Computed values

[PBEsol ΔSCF on r²SCAN+rVV10 geometries] bare w-ZnO(10-10), surface O atom (bonded to H and 3 Zn; level with the adsorbate-free surface's top heavy atom) beside reacted hexafluoroacetylacetone (enol) (split into C5HF6O2 (on Zn) and H (on O)), 0.75 nm⁻² coverage (remark: its lab check passed, but had no case like this; other products may be lower): O 1s core-level binding energy (CLBE, from the surface's pre-adsorption vacuum level, aligned to one measured peak) = 537.67 eV, XPS chemical shift of O 1s from the substrate component = 2.06 eV
[r²SCAN] interstitial H in amorphous In-Si oxide (In:Si = 5:1), 155-atom sample no. 5, Fermi level at the conduction band minimum, against ½H2 (remark: a learned potential made the glass; the activation energy is too high, to judge by measurements on In-Ga-Zn oxides): E_f + E_m (lowest formation energy, long-range migration barrier), q = +1 = -0.11 eV
[rev-vdW-DF2] atomic phosphorus on Cu(100), 1.7 P/nm², most stable site: maximum displacement of the host atoms = 0.11 Å, energy penalty for host lattice deformation = 0.09 eV
[PBEsol] Si substituting for Sc at the coincidence interface of Al3Sc(111) with Si-terminated 3C-SiC(111), 1 solute per 1.16 nm², 4:13 surface unit cell match, twist angle 13.9°, SiC strain 4.1% and 4.1% (remark: the same calculation in r2SCAN missed its lab check; an idealized interface, with no sites tried inside the SiC; the conductor would break within itself first): free-surface minus interface segregation energy per solute atom (Rice-Wang, negative = embrittling), with the solute on the Al3Sc fracture surface = 0.70 eV
[r²SCAN+rVV10] otherwise H-covered Si(111), band of the rock of SiH3 bonded to Si (2 modes per cell) at the reacting site after the step SiH4(g) → SiH3* + H* (at two neighbouring top atoms (bare Si and bare Si)), 1.2 nm² cell (remark: not checked against measurements; the product may have lower forms): IR intensity per cell with the field normal to the surface = 0.0 km/mol
[ωB97M-V/SMD//B3LYP-D4] fourth transition state in the aqueous oxidation of the Ge-Ge bond of Ge(OH)3-GeH3 (a cluster model of germanium) by peracetic acid with HF, 3 further explicit waters, etchant at 1 mol/L, its parts already together, multistep oxidation; at this point: Ge-O forms, Ge-Ge breaks, O-O breaks and H transfer: Wiberg index of the scissile Ge–Ge bond to the leaving group = 0.63, IAO atomic charge at the Ge centre = 1.44 e, charge of the departing Ge atom in the intrinsic atomic orbital basis = 0.30 e
[r²SCAN] amorphous In-Ga-Zn oxide (In:Ga:Zn = 3:2:1), O atom (bonded to 1 In and 2 Ga; 2.70 Å from the defect) at an O vacancy holding two H (charge +2; as one H on metal and a hydroxyl; the missing O was bonded to 2 In and 2 Ga; nearest metals Ga at 1.7 Å, In at 2.3 Å, In at 2.4 Å, Ga at 2.6 Å and In at 3.5 Å) (remark: such values missed their lab check; a learned potential made the glass): C_Q(¹⁷O) = 4.15 MHz, quadrupole asymmetry parameter η = 0.49
[harmonic transition-state theory on RPBE//rev-vdW-DF2] the reaction SiCl2F* → SiCl2* + F* on Co/Si-terminated CoSi2(110): log10(k_1/s⁻¹), forward step, T = 200 °C = 8.2, log10(k_1/s⁻¹), forward step, T = 300 °C = 9.0, log10(k_1/s⁻¹), forward step, T = 400 °C = 9.5, log10 of the reverse rate coefficient in s⁻¹ per surface site at 300 °C, for unit coverages of the reacting species = 10.7